Calculated properties

r²SCAN's bands fitted to HSE06's (with spin-orbit coupling) run on PbAl₂Te₄ [Pccn, #56], temperature: 600, bands: hse06, carriers: holes, doping: 19 finished: input bandgap (HSE06+SOC) = 1.82 eV